ScTaO4 (scandium tantalum oxide) (space group Cmc2_1, #36) by SevenNet-0 (machine-learned potential) -> lowest optical phonon frequency at Γ (imaginary shown as negative) 69.36 cm⁻¹
Ag-Cu-Sn compound Ag2CuSn (space group Pmm2, #25), -1% isotropic strain within the (001) plane by DFT (LDA) -> strain energy per atom 1.726 meV per atom, mean in-plane stress σ∥ (positive = tensile) -1.580 GPa
Ti2Si3C5 (space group R3m, #160) by SCAN -> reciprocal of the direction-averaged inverse hole effective mass 0.723 m₀
SnSi4 (tin silicide) (space group R3m, #160), +0.75% isotropic strain within the (0001) plane by DFT-r2SCAN -> volume 23.1 Å³/atom